## Fe4ZnGa in C2/m, No. 12, (010) slab, 8.1 Å thick layer
hybrid DFT (HSE06) results
average DOS within approximately ±0.2 eV of the Fermi level: 0.262 states/eV per atom
spin polarization near the Fermi level: -4.99 %
maximum site-projected spin moment: 3.114 μB

## δ-Pd2Al3 in P-3m1
DFT (r2SCAN) results
average DOS within approximately ±0.4 eV of the Fermi level: 0.220 states/eV per atom

## Ca2N2S in C2/c, No. 15, (010) slab, 3.9 Å thick layer
hybrid DFT (HSE06) results
remark: doubtful: it includes the strain energy of another functional's geometry
E_surf: 0.66 J m-2

## yttrium sesquiselenide in R-3c, No. 167, (10-11) slab, 11.7 Å thick layer
r2SCAN+rVV10 results
E_vac − E_CBM: 3.57 eV

## Ag4Cu5 in P3m1, No. 156
DFT-LDA results
average DOS within approximately ±0.4 eV of the Fermi level: 0.277 states/eV per atom

## VCr2 in Fd-3m, No. 227
DFT (r2SCAN) results
theoretical E_gap: 0.00 eV

## Nb5Ni in Cmmm, No. 65, (100) slab, 9.1 Å thick layer
hybrid DFT (HSE06) results
remark: doubtful: it includes the strain energy of another functional's geometry
E_surf: 2.26 J m-2

## TaMoB in Cmcm, No. 63, (001) slab, 7.9 Å thick layer
DFT (r2SCAN) results
average DOS within approximately ±0.2 eV of the Fermi level: 0.639 states/eV per atom

## Co4Ni3Ag in P2/m, No. 10, neutral Ni(Ag) center, simulation box of 32 atoms
optPBE-vdW results
average DOS within approximately ±0.4 eV of the Fermi level: 1.220 states/eV per atom
spin polarization near the Fermi level: -71.47 %
total spin moment per cell: 34.64 μB
maximum site-projected spin moment: 1.723 μB

## Co3Ag2Cu3 in Cm, neutral Cu vacancy (next to 2 Ag, 6 Co and 4 Cu), 24-atom cell
HSE12 results
remark: doubtful: the cells may be in different spin or electronic states, so their differences needn't come from the stated change
spin polarization near the Fermi level: -18.32 %
total spin moment per cell: 18.32 μB
maximum site-projected spin moment: 2.318 μB

## Pb3SnSe4 in Pmn21
DFT (PBEsol) results
theoretical E_LUMO − E_HOMO: 0.095 eV
theoretical widest gap in the density of states around E_F: 0.334 eV

## NbRh5 in Cmmm, (100) surface, 5.7 Å film
v2-sregTM results
average DOS within approximately ±0.2 eV of the Fermi level: 1.492 states/eV per atom

## FeGa5 in I4/mcm, No. 140
DFT (PBEsol) results
average DOS within approximately ±0.4 eV of the Fermi level: 0.590 states/eV per atom
spin polarization near the Fermi level: -25.25 %
maximum site-projected spin moment: 0.691 μB

## Zn8SSe4Te3 in Pm, No. 6, neutral V(Te) center (site 2 of 3), 32 atoms per supercell, pure elements as reference
DFT-LDA results
remark: doubtful: it includes the strain energy of another functional's geometry
defect formation energy: 3.32 eV

## Pd7InSb2As2 in C2/m, (001) surface, 15.1 Å film
hybrid DFT (HSE06) results
remark: doubtful
average DOS within approximately ±0.2 eV of the Fermi level: 0.367 states/eV per atom

## TaNbSbO7F in Amm2, No. 38
hybrid DFT (HSE06) results
theoretical E_gap: 3.22 eV